First-principles data

[WC] ZrAl2Sn (Pmm2), +2% uniaxial strain along [100], other dimensions held (remark: doubtful): mean magnitude of the group velocity on the Fermi surface = 4.700 10⁵ m/s
[DFT-PBE] Cd2AgAl (F-43m) (remark: doubtful): mean magnitude of the group velocity on the Fermi surface = 12.44 10⁵ m/s
[DFT-PBEsol] Pt2SbAs (P-6m2): mean magnitude of the group velocity on the Fermi surface = 6.883 10⁵ m/s
[DFT (LDA)] L12 MnNi3 (remark: doubtful): mean magnitude of the group velocity on the Fermi surface = 1.951 10⁵ m/s